Simulation summary

At the harmonic transition-state theory on RPBE//rev-vdW-DF2 level, the reaction (CH3)2NNH2* → CH3N(CH2)NH2* + H* on Ir(111) precovered with 2.5 Me-amd per nm² (1.61 nm² cell, Me-amd: N,N'-dimethylacetamidinate) (remark: any barrier to entering the layer is left out; may be too fast, as any rise to the separated fragments isn't counted) shows a log10(sr) at 300 °C, with sr the reactive sticking coefficient without blocking by the layer of -19.8. At the harmonic transition-state theory on rev-vdW-DF2 level, the step CH3CH2I* → CH2CH2I* + H* on p-cymene-precovered Ru(0001) (0.6 p-cymene/nm²) (1.59 nm² cell, cymene: p-cymene) (remark: this method missed its lab check on clean surfaces' barriers; any barrier to entering the layer is left out; the saddle is mainly another motion than the bond's breaking; may be too fast, as any rise to the separated fragments isn't counted; a reactant or product has no intact minimum; further bonds break past the saddle) shows a log10(sr) at 300 °C, with sr the reactive sticking coefficient without blocking by the layer of 0.0. At the harmonic transition-state theory on r2SCAN+rVV10//rev-vdW-DF2 level, N2H4* decomposition to 2 NH2* on the (321) surface of molybdenum already carrying 2.4 cyclopentadienyl (Cp) groups per square nanometer (cell cross-section 1.67 nm^2) (remark: the same calculation in rev-vdW-DF2 missed its lab check on clean surfaces' barriers; the layer has a lower arrangement that the search missed; any barrier to entering the layer is left out) shows a log10(sr) at 300 °C, with sr the reactive sticking coefficient without blocking by the layer of 0.0. According to harmonic transition-state theory on optB88-vdW//rev-vdW-DF2, the surface reaction Co(CO)3(NO)(a) → Co(CO)3(a) + NO(a) on Si-terminated CoSi2(111) with H preadsorbed at 8.1 atoms nm⁻² (cell cross-section 1.12 nm^2) (remark: the same calculation in rev-vdW-DF2 missed its lab check on clean surfaces' barriers; counts from the reactant's rearranged layer; the top may be too high, as its layer is in a higher form than the reactant's; any barrier to entering the layer is left out; DFT didn't follow the whole path; may be too fast, as any rise to the separated fragments isn't counted) has a log10(sr) at 300 °C, with sr the reactive sticking coefficient without blocking by the layer of -3.8. At the harmonic transition-state theory on optB88-vdW//rev-vdW-DF2 level, the reaction RhCl(CO)2* → RhCl(CO)* + CO* on Rh(111) precovered with 15.9 Zn per nm² (1.01 nm² cell) (remark: the same calculation in rev-vdW-DF2 missed its lab check on clean surfaces' barriers; may be too fast, as any rise to the separated fragments isn't counted) shows a log10 of the reaction probability per incident gas molecule at 300 °C of 0.0. At the harmonic transition-state theory on r2SCAN+rVV10//rev-vdW-DF2 level, the TiSi2(111) surface reaction SiH3CH3* → SiH2CH3* + H* (C54 structure, Si-terminated slab, 17.6 at./nm² of preadsorbed Ti) (cell cross-section 1.36 nm^2) (remark: the same calculation in rev-vdW-DF2 missed its lab check on clean surfaces' barriers; the program warned about an electronic state) shows a log10 of the reaction probability per incident gas molecule at 300 °C of 0.0. At the harmonic transition-state theory on rev-vdW-DF2 level, the reaction HCl* → Cl* + H* on Si-terminated Mo3Si(110) precovered with 11.8 O per nm² (1.35 nm² cell) (remark: this method missed its lab check on clean surfaces' barriers; the layer has a lower arrangement that the search missed; the surface itself rearranges) shows a log10(sr) at 300 °C, with sr the reactive sticking coefficient without blocking by the layer of -5.0. According to harmonic transition-state theory on r2SCAN+rVV10//rev-vdW-DF2, the reaction IrF6* → IrF5* + F* on Si-terminated IrSi(011) (axes b < a < c) precovered with 3.8 N(CH3)2 per nm² (cell cross-section 1.57 nm^2) (remark: the same calculation in rev-vdW-DF2 missed its lab check on clean surfaces' barriers; the layer rearranges into a higher form than its reference, and a lower one may exist; any barrier to entering the layer is left out; may be too fast, as any rise to the separated fragments isn't counted) has a log10(sr) at 300 °C, with sr the reactive sticking coefficient without blocking by the layer of 0.0. At the harmonic transition-state theory on r2SCAN+rVV10//rev-vdW-DF2 level, dissociation of adsorbed Mo(C6H6)2 into adsorbed Mo(C6H6) and C6H6 on the Si-terminated (112) surface of tetragonal MoSi2 carrying 19.4 Mo atoms per nm² (cell cross-section 1.65 nm^2) (remark: the same calculation in rev-vdW-DF2 missed its lab check on clean surfaces' barriers; the barrier may be far too high, as the path may not begin at the reactant's lowest pose; the surface itself rearranges; only an estimate, as no saddle converged; may be too fast, as any rise to the separated fragments isn't counted) shows a log10 of the reaction probability per incident gas molecule at 300 °C of 0.0. At the harmonic transition-state theory on rev-vdW-DF2 level, the reaction Ru(C6H6)(chd)* → Ru(cyclo[CCHCHCHCHCH])(chd)* + H* on Al-terminated RuAl(100) precovered with 22.3 Ru per nm² (1.61 nm² cell, chd: 1,3-cyclohexadiene) (remark: this method missed its lab check on clean surfaces' barriers; the barrier may be far too high, as the path may not begin at the reactant's lowest pose; the program warned about an electronic state; the search may have missed a lower arrangement of the layer; a lower path, on which other bonds change too, may exist; the barrier may be too low, as DFT didn't follow the whole path; may be too fast, as any rise to the separated fragments isn't counted) shows a log10 of the reaction probability per incident gas molecule at 300 °C of 0.0.